[MACE-MPA-0 (machine-learned potential)] K3NbO2S2 in Fmm2: formation energy = -1.78 eV/atom